Calculated properties

Task: estimate the r2SCAN+U result for Fe2GaO2(BO3) (Pbam, #55).
Answer: calculated E_g^dir 2.43 eV

Q: What does HSE give for ScRhO3 (Cmcm)?
A: The calculated E_g^dir is 3.40 eV and the calculated SOC-corrected band gap is 3.28 eV.

Q: What does HSE give for Y5CuW8O32 (C2, #5)?
A: The calculated E_g^dir is 1.95 eV, the calculated SOC-corrected band gap is 1.89 eV and the calculated min. direct gap (incl. SOC) is 1.89 eV.

Task: estimate the HSE result for AcRuO4Cl (C2/m).
Answer: calculated E_g^dir 2.35 eV

Task: estimate the HSE result for Sc(OH)Br2·5H2O (P-1, #2).
Answer: calculated E_g^dir 5.58 eV and calculated SOC-corrected band gap 5.50 eV

Task: estimate the HSE result for RaTcO3 (P6_3/mmc, #194).
Answer: calculated E_g^dir 3.16 eV

Task: estimate the HSE result for YAg3Te3 (R-3, #148).
Answer: calculated E_g^dir 1.77 eV, calculated SOC-corrected band gap 1.48 eV and calculated min. direct gap (incl. SOC) 1.48 eV

Q: What does r²SCAN give for HPTeO5 (P-1)?
A: The calculated E_g^dir is 2.13 eV and the calculated SOC-corrected band gap is 1.82 eV.

Task: estimate the HSE result for Rb3TiF7 (P4/mbm, #127).
Answer: calculated E_g^dir 5.28 eV and calculated SOC-corrected band gap 5.26 eV

Q: What does HSE give for VAsO2Cl (P2_1/m, #11)?
A: The calculated E_g^dir is 3.81 eV.

Q: What does HSE give for EuLu2Po4 (P2/m, #10)?
A: The calculated E_g^dir is 0.69 eV.

Q: What does HSE give for K2NdPmTe4 (P2/m, #10) (remark: 4f levels left out)?
A: The calculated E_g^dir is 1.86 eV, the calculated SOC-corrected band gap is 1.57 eV and the calculated min. direct gap (incl. SOC) is 1.57 eV.

Q: What does HSE give for Cs2RbFeCl6 (Fm-3m, #225)?
A: The calculated E_g^dir is 3.41 eV.

Q: What does HSE give for KAg2HfF8 (P-1, #2)?
A: The calculated E_g^dir is 1.24 eV and the calculated SOC-corrected band gap is 1.23 eV.

Task: estimate the HSE result for Cu2Ga2Se7Cl8 (C2/c, #15).
Answer: calculated E_g^dir 2.74 eV and calculated SOC-corrected band gap 2.65 eV

Task: estimate the r2SCAN+rVV10 result for SrAg2ZrCl8 (P-1, #2).
Answer: calculated E_g^dir 2.45 eV